- hexagonal MgLiN$_2$ [P6$_3$/mmc]: r2SCAN density 2.79 g/cm³, energy above competing phases 165 meV/atom, cohesive energy 3.64 eV/atom, states at Fermi level 0.37 per eV per atom
- CoGeO3 [Fddd]: r2SCAN+U density 5.72 g/cm³, energy above competing phases 69 meV/atom
- trigonal Ti$_5$Na$_4$O$_{12}$: r2SCAN density 3.73 g/cm³, energy above competing phases -14 meV/atom, cohesive energy 5.93 eV/atom
- hexagonal ZnPt$_3$La$_2$ [P6$_3$/mmc]: r2SCAN density 12.94 g/cm³, energy above competing phases 65 meV/atom, cohesive energy 5.44 eV/atom, states at Fermi level 0.45 per eV per atom
- cubic Mn$_4$ZrY [F$\bar{4}$3m]: r2SCAN density 6.12 g/cm³, energy above competing phases 64 meV/atom, cohesive energy 3.85 eV/atom, states at Fermi level 0.71 per eV per atom
- Na2GdAcTe4 [Cccm]: r2SCAN+rVV10 density 5.78 g/cm³, energy above competing phases 34 meV/atom, cohesive energy 4.12 eV/atom
- monoclinic InRb$_3$H$_6$ [P2$_1$/c]: r2SCAN density 3.24 g/cm³, energy above competing phases 46 meV/atom, cohesive energy 2.02 eV/atom
- tetragonal Co$_2$LuSi$_2$ [I4/mmm]: r2SCAN density 8.34 g/cm³, energy above competing phases -92 meV/atom, cohesive energy 5.37 eV/atom, states at Fermi level 0.39 per eV per atom